Within HSEsol+SOC, Fr2RbH3 (I4/mmm) (-1% biaxial strain in the (100) plane) is found to have a theoretical minimum direct energy gap of 2.834 eV.

Within PBEsol, L10 VPt (+3% equibiaxial strain in (100)) (remark: without LO-TO splitting) is found to have an ω_max(Γ) of 189 cm^-1.

CoPt2Fe2 (I4mm) was studied in PBEsol+DMFT, where its max. long-lived d moment (PM state) equals 2.596 Bohr magnetons and its largest equal-time local magnetic moment of any d shell equals 2.826 Bohr magnetons.

Within PBEsol, Li2AlIrO4 (P2/m) (remark: doubtful) is found to have a harmonic mean of the directional hole effective masses of 3.806 m₀.

Within OFR2, In2Ag2SnSb (#99) is found to have a mean density of states in a window of roughly ±0.2 eV centred on EF of 0.355 states/eV per atom.

Within PET-OMAD-S (machine-learned potential), Ba2SrIn (#99) is found to have a Hill-averaged shear modulus GH of 8.54 GPa, a VRH Young's modulus of 20.87 GPa, a C11 of 25.09 GPa, a C12 of 6.34 GPa, a C13 of 9.47 GPa and a C33 of 14.46 GPa.

Si2GeSn (#42) (under 3 GPa pressure) was studied in ωB97X, where its theoretical minimum direct energy gap equals 4.923 eV.

MgHgSi2P4 (#82) was studied in PET-OMAD-S (machine-learned potential), where its Hill-averaged shear modulus GH equals 34.50 GPa, its VRH Young's modulus equals 90.40 GPa, its C11 equals 116.6 GPa, its C12 equals 62.65 GPa, its C13 equals 65.13 GPa and its C33 equals 97.06 GPa.

C15 NbCr2 (under uniaxial strain of -1.2% in the [110] direction) was studied in PBEsol (remark: without LO-TO splitting), where its ω_max(Γ) equals 418 cm^-1.

Within PBEsol, hcp Ga (P63/mmc) is found to have a wavenumber of the lowest-lying optical phonon at the Brillouin zone centre (negative if imaginary) of 15.05 cm^-1.

Within HSE12, CoRh (Amm2) (remark: doubtful: the cell isn't fully relaxed) is found to have a total magnetic moment per atom of 1.63 Bohr magnetons per atom.

Within revM11, rutile GeO2 (P42/mnm) (+1.6% uniaxial strain along [110]) is found to have a theoretical Eg of 9.56 eV. Experiment gives unstrained GeO2 (rutile, P42/mnm) a band gap of 4.68 eV.